DFT results

HF₂⁻-induced splitting of the Hf–O bond in a water-solvated hafnium silicate cluster (Hf(OSiH₃)₂(OH)-OSiH₃), 3 additional explicit waters, etchant concentration 1 mol/L, via initial coordination of the entering group to the metal | r2SCAN-D4/SMD//B3LYP-D4 (remark: this method missed its lab check; includes the metal's uptake of water; the metal may hold too few waters; forms with a further bridge, which can be much lower, were left out) | Gibbs free energy of the third intermediate (bond intact, new non-water ligand on the metal) relative to the separated reactants at 25 °C -87.8 kJ/mol | ΔG_TS4 relative to the sum of the isolated reactants (Hf-O scission, T = 25 °C) -51.1 kJ/mol | Gibbs free energy of the product complex relative to the separated reactants at 25 °C -94.2 kJ/mol